Formula	Symmetry	Case	Theory	Remark	Result
freestanding (011)-oriented Hf$_{0.5}$Zr$_{0.5}$O$_{2}$ thin film 8 cation layers thick, cut from the ferroelectric orthorhombic Pca2_1 phase	-	polar axis c, Hf and Zr in alternate planes, with 2 × (OH⁻ added on the positive face and H⁺ added on the negative face) per 37 Å² cell	one-shot HSE06 on r2SCAN+rVV10 orbitals and geometries	not checked against measurements; the bare film is only metastable; it may have no barrier to the lower form; sensitive to the arrangement of H; only metastable	Δ(E$_{vac}$ − E$_{VBM}$) relative to the bare film (bulk VBM, mean of the two faces) -0.56 eV
Ga7AlAs8	F-43m	Pd on Al's site, an ordered alloy	DD-RSH-CAM	-	zero-phonon transition energy for electron capture by the q = 0 defect 1.09 eV; E$_{rel}$ (e⁻ capture at q = 0) 0.11 eV; avg. phonon energy (e⁻ capture at q = 0) 25 meV; lower-bound estimate of the Huang–Rhys parameter S for electron trapping in charge state 0 4.3; classical barrier for electron capture by multiphonon emission at a center of charge 0 2.30 eV; PL band maximum ħω_max for radiative capture of a CBM electron in charge state 0 0.99 eV
amorphous HfAl2O5	-	one Ar atom	r2SCAN+rVV10	not checked against measurements; a learned potential made the glass; in some cells counted from a lower form of the glass	energy of solution at the energetically preferred site (w.r.t. the free gas, negative means bound, median of 5 model cells) 1.44 eV; E$_{sol}$ + ΔZPE (lowest-energy site, free-gas reference, negative if bound, median of 5 cells) 1.48 eV
rutile TiO2	P42/mnm	Os on Ti's site, charge +1, spin 3/2, about D2h symmetry, nucleus: O with 3 Ti at 1.89 to 2.01 Å, 4.61 Å from the atom with the most spin, mean of 4 alike	r2SCAN on HSE06 geometries	the sign means little, as η is near 1	C$_{Q}$(¹⁷O) 1.36 MHz
glassy InGaZnO$_{4}$	-	reaction In-O + NH3 → In-NH2 + H-O of one molecule with one In-O bond, at one 2.09 Å bond picked for a low transition state, with the attacked In bonded to 5 O, and the leaving O to 1 Zn and 2 In at angles of 93° and 132° to the bond, at the transition state	r2SCAN+rVV10	a learned potential made the glass; other bonds change too; a higher saddle may lie on the way	internuclear distance r between the attacked indium and the leaving oxygen 4.36 Å; distance between the attacked In and the N of the molecule 2.07 Å; distance between the N of the molecule and the transferred H 1.33 Å; internuclear distance r from the migrating H to the leaving-group O 1.14 Å
NH$_{2}$/H-terminated Si(100)-(2×1) (one of each per dimer, all NH$_{2}$ on one side of the row)	-	etch step (*Si)2(*SiH)Si(NH2) + HBr(g) → (*Si)2SiBr(NH2) + *SiH2 (HBr breaking the Si-Si dimer bond), 1.18 nm² cell	transition-state theory on HSE06-D3(BJ)//r2SCAN+rVV10	r2SCAN+rVV10 missed its lab check on barriers; a higher saddle may lie on the way; a proton is already shared or passed in the adsorbed state	log₁₀[k(25 °C)/s⁻¹] for reaction from the adsorbed complex -9.6; log₁₀[k(250 °C)/s⁻¹] for reaction from the adsorbed complex 0.4; log₁₀[k(600 °C)/s⁻¹] for reaction from the adsorbed complex 5.9
monoclinic (P21/c) Hf0.25Zr0.75O2 with Ba on 3.12% of the cation sites and compensating vacancies on 1.56% of the O sites	-	stress-free, one quasi-random Zr24Hf7BaO63 cell	HSE06	not checked against measurements	calculated band gap (counting any defect levels) 5.33 eV
protolytic elimination of HCl from TaCl$_{5}$ + CH$_{3}$CH$_{2}$OH to form Ta(CH$_{3}$CH$_{2}$O)Cl$_{4}$ in the gas phase	-	-	transition-state theory with Eckart tunneling on r2SCAN-D4//ωB97X-D3(BJ)	the same calculation in ωB97M-V missed its lab check on rates; overstated, as the saddle lies below the reactants	log10 of the bimolecular rate constant in cm³/(molecule·s) at 100 °C (high-pressure limit) -11.8; log10 of the bimolecular rate constant in cm³/(molecule·s) at 200 °C (high-pressure limit) -12.4; log10 of the bimolecular rate constant in cm³/(molecule·s) at 300 °C (high-pressure limit) -12.8; log10 of the bimolecular rate constant in cm³/(molecule·s) at 400 °C (high-pressure limit) -13.0